Q: What does r2SCAN+U give for monoclinic U2Pu3O10 (#12)?
A: The 6d-projected electron count per U site in the occupied bands is 1.4, the centroid of the occupied U 6d PDOS (E_VBM = 0) is -5.26 eV, the 5f-projected electron count per U site in the occupied bands is 2.6, the centroid of the occupied U 5f PDOS (E_VBM = 0) is -1.59 eV, the 6d-projected electron count per Pu site in the occupied bands is 1.3 and the centroid of the occupied Pu 6d PDOS (E_VBM = 0) is -5.13 eV.

Task: estimate the r2SCAN+rVV10 result for monoclinic Rb7Mn12Sb12 (#12).
Answer: 4p-projected electron count per Rb site in the occupied bands 6.0, barycentre of the filled part of the Rb 4p band referenced to the Fermi energy -12.08 eV, 3d-projected electron count per Mn site in the occupied bands 5.5, barycentre of the filled part of the Mn 3d band referenced to the Fermi energy -3.36 eV, 5s-projected electron count per Sb site in the occupied bands 1.7 and barycentre of the filled part of the Sb 5s band referenced to the Fermi energy -9.23 eV

Task: estimate the r²SCAN result for tetragonal La2ZrPt3Ge4 (#115).
Answer: 5d-projected electron count per La site in the occupied bands 2.1, barycentre of the filled part of the La 5d band referenced to the Fermi energy -2.71 eV, 4f-projected electron count per La site in the occupied bands 0.2, barycentre of the filled part of the La 4f band referenced to the Fermi energy -1.73 eV, 4d-projected electron count per Zr site in the occupied bands 3.0 and barycentre of the filled part of the Zr 4d band referenced to the Fermi energy -2.10 eV

Q: What does r²SCAN give for Mg2Pt9Sb (P4/mmm)?
A: The 5d-projected electron count per Pt site in the occupied bands is 9.1, the barycentre of the filled part of the Pt 5d band referenced to the Fermi energy is -3.36 eV, the 5s-projected electron count per Sb site in the occupied bands is 1.7, the barycentre of the filled part of the Sb 5s band referenced to the Fermi energy is -9.93 eV, the 5p-projected electron count per Sb site in the occupied bands is 3.0 and the barycentre of the filled part of the Sb 5p band referenced to the Fermi energy is -5.77 eV.

Q: What does r²SCAN give for tetragonal CaNiPdAs2 (#119)?
A: The 4p-projected electron count per As site in the occupied bands is 3.9 and the barycentre of the filled part of the As 4p band referenced to the Fermi energy is -4.27 eV.

Q: What does r2SCAN+rVV10 give for triclinic BC20BrF14 (#2)?
A: The 2p-projected electron count per B site in the occupied bands is 1.6, the centroid of the occupied B 2p PDOS (E_VBM = 0) is -3.87 eV, the 2p-projected electron count per C site in the occupied bands is 2.4, the centroid of the occupied C 2p PDOS (E_VBM = 0) is -5.69 eV, the 4p-projected electron count per Br site in the occupied bands is 5.1 and the centroid of the occupied Br 4p PDOS (E_VBM = 0) is -2.38 eV.

Task: estimate the r²SCAN result for triclinic BaLaZnRuO6 (#1).
Answer: 5p-projected electron count per Ba site in the occupied bands 5.9, centroid of the occupied Ba 5p PDOS (E_VBM = 0) -10.52 eV, 5d-projected electron count per La site in the occupied bands 1.2, centroid of the occupied La 5d PDOS (E_VBM = 0) -3.12 eV, 4f-projected electron count per La site in the occupied bands 0.2 and centroid of the occupied La 4f PDOS (E_VBM = 0) -2.24 eV

Q: What does r2SCAN+U give for triclinic Y2NpPuO8 (#2)?
A: The 4d-projected electron count per Y site in the occupied bands is 1.1, the centroid of the occupied Y 4d PDOS (E_VBM = 0) is -3.38 eV, the 6d-projected electron count per Np site in the occupied bands is 1.5, the centroid of the occupied Np 6d PDOS (E_VBM = 0) is -4.04 eV, the 5f-projected electron count per Np site in the occupied bands is 3.6 and the centroid of the occupied Np 5f PDOS (E_VBM = 0) is -1.60 eV.